Calculated properties

Q: What does PBEsol on HSE06 geometries give for La on Zr's site next to Si on Zr's site in monoclinic ZrO2 (P21/c) (charge 0, spin 1/2, about C1 symmetry, nucleus: Zr with 7 O at 2.08 to 2.27 Å, 2.27 Å from the atom with the most spin) (remark: a lower, rearranged state exists; the isotropic part lacks core polarization)?
A: The anisotropic component (A∥ − A_iso)/2 of the ⁹¹Zr hyperfine tensor is -0.20 MHz.

Q: What does r²SCAN on HSE06 geometries give for Hf-site Sr complexed with Hf-site Si (SrHf–SiHf) in HfZrO4 (hafnium zirconate) (No. 7) (polar orthorhombic phase, Hf and Zr in alternate (001) planes, charge -1, spin 1/2, about C1 symmetry, nucleus: Zr with 7 O at 2.05 to 2.27 Å, 2.27 Å from the atom with the most spin) (remark: this charge is never the stable one; the isotropic part lacks core polarization; in a test radical the isotropic part was over 25% off the all-electron value)?
A: The anisotropic component (A∥ − A_iso)/2 of the ⁹¹Zr hyperfine tensor is 0.40 MHz.